Simulation summary

At the LAK with a full core hole on r²SCAN geometries level, an O atom (neighbours Ga at 1.82 Å (which has 4 O), Ga at 1.92 Å (5 O), Ga at 1.98 Å (5 O)) in non-crystalline Ga-Zn oxide of metal composition Ga:Zn = 5:1 (pristine, quenched model 6, 1 eV broadening, energies calibrated against the measured ZnO peak) (remark: not checked against measurements; a learned potential made the glass) shows a peak cross-section of the O K-edge absorption (1st of 3 peaks) of 1.08 Mb, a peak cross-section of the O K-edge absorption (2nd of 3 peaks) of 0.88 Mb and a peak cross-section of the O K-edge absorption (3rd of 3 peaks) of 0.52 Mb.
According to DD-PBE0 on HSE06 geometries, C on O's site next to Si on Al's site in alpha-Al2O3 [R-3c] (charge +2, spin 1/2, about C1 symmetry) has a net spin on all the Al atoms of 0.09 electrons, a net spin on all the C atoms of 0.70 electrons, a net spin on all the O atoms of 0.21 electrons and a net spin on all the Si atoms of 0.00 electrons.